DFT results

1. rhombohedral ordered ZnS0.5Te0.5 in #160, indium incorporated on the zinc sublattice (In(Zn)) (next to 3 S and 1 Te), 1 in 14: DFT (PBEsol) substitution energy 0.84 eV
2. ReNCl4 in I4, Tc substituting for Re, 1 in 4: r²SCAN+rVV10 (remark: doubtful: it includes the strain energy of another functional's geometry) substitution energy 0.39 eV
3. hexagonal Sc2AgGeN4 in #187, indium incorporated on the scandium sublattice (In(Sc)), 1 in 8: DFT (LDA) (remark: doubtful: it includes the strain energy of another functional's geometry) substitution energy 4.43 eV
4. RuNiSi4 in P4/mmm, Pd substituting for Ru, 1 in 4: DFT (r2SCAN) (remark: doubtful: it includes the strain energy of another functional's geometry) substitution energy 0.19 eV
5. trigonal ordered HgSe0.75Te0.25 in #156, indium incorporated on the mercury sublattice (In(Hg)) (site 1 of 4), 1 in 16: DFT (PBEsol) substitution energy -0.31 eV
6. hexagonal MoNbS2Se2 in #187, phosphorus incorporated on the selenium sublattice (P(Se)), 1 in 8: PET-OMat-S (machine-learned potential) (remark: doubtful: it includes the strain energy of another functional's geometry) substitution energy 1.21 eV
7. trigonal ordered Zr0.5Ti0.5S1.5Se0.5 in #156, chlorine incorporated on the selenium sublattice (Cl(Se)), 1 in 4: r²SCAN+D3(BJ) substitution energy -0.87 eV
8. hexagonal KHgAs in #194, aluminum incorporated on the mercury sublattice (Al(Hg)), 1 in 8: MACE-MPA-0 (machine-learned potential) substitution energy 0.17 eV
9. trigonal SiGe11 in #156, gallium incorporated on the silicon sublattice (Ga(Si)), 1 in 4: SevenNet-l3i5 (machine-learned potential) substitution energy 0.09 eV
10. monoclinic ordered Mg0.5Zn0.5O in #5, gallium incorporated on the zinc sublattice (Ga(Zn)) (site 3 of 3), 1 in 9: DFT (r2SCAN) (remark: doubtful: it includes the strain energy of another functional's geometry) substitution energy 0.54 eV
11. monoclinic In2B2AsP3 in #6, germanium incorporated on the indium sublattice (Ge(In)) (next to 1 As and 3 P), 1 in 8: PBE+D3(BJ) (remark: doubtful: it includes the strain energy of another functional's geometry) substitution energy -0.26 eV
12. monoclinic ordered HfTa1.5Nb0.5C3 in #10, molybdenum incorporated on the tantalum sublattice (Mo(Ta)) (site 1 of 2), 1 in 6: DFT (r2SCAN) substitution energy 1.76 eV
13. orthorhombic ordered Mg0.875Zn0.125O in #65, fluorine incorporated on the oxygen sublattice (F(O)) (site 3 of 4), 1 in 16: SevenNet-l3i5 (machine-learned potential) substitution energy 1.23 eV
14. PbZnS2 in R-3m, In substituting for Pb, under -4.5% of biaxial strain in the (0001) plane (on the ordered crystal's own axes), 1 in 8: DFT (LDA) substitution energy 0.05 eV
15. Os in P63/mmc, Ag substituting for Os, 1 in 36: SevenNet-0 (machine-learned potential) substitution energy 2.54 eV
16. zinc blende GaN, carbon incorporated on the nitrogen sublattice (C(N)), 1 in 16: DFT (PBE) substitution energy 3.20 eV
17. willemite-II Si3N4 in #220, carbon incorporated on the nitrogen sublattice (C(N)), 1 in 16: DFT (r2SCAN) substitution energy 3.19 eV
18. trigonal TaWSe4 in #164, arsenic incorporated on the selenium sublattice (As(Se)) (site 4 of 4), 1 in 24: rev-vdW-DF2 substitution energy 1.66 eV
19. hexagonal Mg3Au in #194, cadmium incorporated on the magnesium sublattice (Cd(Mg)) (11-fold site), under -0.8% of biaxial strain in the (0001) plane, 1 in 24: PW91 (remark: doubtful: it includes the strain energy of another functional's geometry) substitution energy -0.02 eV
20. rock salt TiC, tungsten incorporated on the titanium sublattice (W(Ti)), 1 in 16: SevenNet-l3i5 (machine-learned potential) substitution energy 1.16 eV
21. elpasolite Rb2NaYF6 in Fm-3m, Sc substituting for Y, 1 in 4: PET-OMat-S (machine-learned potential) substitution energy 0.21 eV
22. rhombohedral HfTaC2 in #166, boron incorporated on the carbon sublattice (B(C)), 1 in 14: DFT (PBE) substitution energy 0.48 eV
23. orthorhombic CoNi2Si6 in #71, iron incorporated on the cobalt sublattice (Fe(Co)), 1 in 4: MACE-MPA-0 (machine-learned potential) substitution energy 0.54 eV
24. hexagonal ordered W0.5Mo0.5Se2 in #187, bismuth incorporated on the molybdenum sublattice (Bi(Mo)), 1 in 4: PET-OMat-S+D3(BJ) (machine-learned potential) substitution energy 4.73 eV
25. rhombohedral SiC4 in #160, boron incorporated on the carbon sublattice (B(C)) (site 8 of 8), 1 in 32: DFT (PBE) (remark: doubtful) substitution energy 2.19 eV
26. trigonal In2GaSb3 in #156, hafnium incorporated on the indium sublattice (Hf(In)) (site 2 of 2), 1 in 8: PET-OMat-S (machine-learned potential) substitution energy 0.79 eV
27. BaSrSi4 in P-3m1, Bi substituting for Si (site 1 of 2), 1 in 16: MACE-MPA-0 (machine-learned potential) substitution energy 0.62 eV
28. tetragonal ordered In0.25Ga0.25Al0.5N in #111, zinc incorporated on the gallium sublattice (Zn(Ga)), 1 in 4: DFT (PBEsol) substitution energy 2.40 eV
29. orthorhombic LaAlO3 in #74, bismuth incorporated on the lanthanum sublattice (Bi(La)), 1 in 8: rSCAN (remark: doubtful: it includes the strain energy of another functional's geometry) substitution energy 7.00 eV
30. hexagonal ordered Ta0.5Nb0.5N in #187, vanadium incorporated on the tantalum sublattice, 1 in 9: DFT (PBE) (remark: doubtful: it includes the strain energy of another functional's geometry) substitution energy 0.05 eV
31. hexagonal TlGaSeTe in #187, arsenic incorporated on the tellurium sublattice (As(Te)), 1 in 8: DFT (LDA) (remark: doubtful: it includes the strain energy of another functional's geometry) substitution energy 0.78 eV
32. trigonal In2Ga3AlAs6 in #156, mercury incorporated on the aluminum sublattice (Hg(Al)), 1 in 4: MACE-MPA-0 (machine-learned potential) substitution energy 1.40 eV